crystal & functional & remark & refractive index at 633 nm \\
\hline
amorphous gallium zinc oxide (Zn/(Ga+Zn) = 0.25) & r2SCAN with HSE06's shift & a learned potential made the glass & 1.907 \\